{"compound": "HfTa2WSi2", "space_group": "Fmm2", "system": "neutral Hf-on-W antisite, 36-atom cell, from the pure elements", "method": "PET-OMAD-S (machine-learned potential)", "defect formation energy [eV]": -0.90}
{"compound": "Ca2Cu3AlGe4", "space_group": "P-4m2", "system": "neutral Cu antisite on the Ge site (Cu_Ge) (site 1 of 3), 30-atom cell, from the pure elements", "method": "PET-OMat-S (machine-learned potential)", "defect formation energy [eV]": 0.30}
{"compound": "YO", "space_group": "R-3m", "system": "neutral O vacancy defect (Vac_O), 28-atom cell, Y-rich", "method": "r²SCAN+D3(BJ)-ATM", "defect formation energy [eV]": 0.67}
{"compound": "NaSrRhF6", "space_group": "P312", "system": "neutral interstitial Cu atom (Cu_i), 27-atom cell, from the pure elements", "method": "vdW-DF-C09", "remark": "doubtful: it includes the strain energy of another functional's geometry", "defect formation energy [eV]": 2.20}
{"compound": "Ge2O3", "system": "neutral Ge vacancy defect (Vac_Ge) (3-fold site) in a sheet, 30-atom cell, Ge-rich", "method": "DFT-HSE06", "defect formation energy [eV]": 3.36}
{"compound": "PdCu2Se4", "space_group": "Imma", "system": "neutral Se antisite on the Pd site (Se_Pd), 28-atom cell, from the pure elements", "method": "MACE-MPA-0 (machine-learned potential)", "defect formation energy [eV]": 1.39}
{"compound": "Ta3W3B4", "space_group": "C2", "system": "neutral B vacancy defect (Vac_B) (site 2 of 3), 30-atom cell, from the pure elements", "method": "DFT-HSE06", "remark": "doubtful: it includes the strain energy of another functional's geometry", "defect formation energy [eV]": 2.31}
{"compound": "Al6P3As2Sb", "space_group": "Cm", "system": "neutral Sb antisite on the Al site (Sb_Al) (site 2 of 6), 72-atom cell, from the pure elements", "method": "MS0", "remark": "doubtful: it includes the strain energy of another functional's geometry", "defect formation energy [eV]": 3.25}